Computed values

## HfPtS2Se2 [Pm], sheet, 1 layer
DFT-LDA results
remark: doubtful: it includes the strain energy of another functional's geometry
ΔH_f: -0.86 eV atom⁻¹

## monoclinic Sn4Au3AgLa3 [Cm]
GGA-PBEsol results
ΔH_f: -0.75 eV atom⁻¹

## orthorhombic Hf2LaNaO6 [Imm2]
GGA-PBEsol results
ΔH_f: -3.28 eV atom⁻¹

## orthorhombic InAl3N4 [Pmmm]
DFT-LDA results
ΔH_f: -1.03 eV atom⁻¹

## monoclinic CdMgCl4 [C2/m]
optB86b-vdW results
remark: doubtful: it includes the strain energy of another functional's geometry
ΔH_f: -1.67 eV atom⁻¹

## orthorhombic Ti3ZrHf2Y2 [Fmm2]
GGA-PBE results
ΔH_f: 0.15 eV atom⁻¹

## hexagonal YSeH [P-6m2]
LAK results
remark: doubtful: it includes the strain energy of another functional's geometry
ΔH_f: -1.55 eV atom⁻¹

## In3AlP3As [Aem2]
DFT-LDA results
remark: doubtful: it includes the strain energy of another functional's geometry
ΔH_f: -0.30 eV atom⁻¹

## SbBr3 [C2/m]
DFT-LDA results
remark: doubtful: it includes the strain energy of another functional's geometry
ΔH_f: -0.89 eV atom⁻¹
experiment: SbBr3 (P212121): formation enthalpy = -260 kJ/mol (298 K)

## trigonal MoSTe [P3m1], nanosheet, 1 layer
PBE+D3(BJ) results
ΔH_f: -0.47 eV atom⁻¹

## HfSnGe2Si2N8 [P1]
PET-OMAD-S (machine-learned potential) results
ΔH_f: -0.56 eV atom⁻¹

## BaHCl [P4/nmm]
revTPSS results
remark: doubtful: it includes the strain energy of another functional's geometry
ΔH_f: -1.68 eV atom⁻¹